{"compound": "C2HgN2Te2", "space_group": "P21/c", "method": "rVV10", "K_0 [GPa]": 15}
{"compound": "Ga1 In3 S3 Se3", "space_group": "R3", "method": "LDA", "remark": "without LO-TO splitting", "highest Γ-point phonon frequency [cm-1]": 292}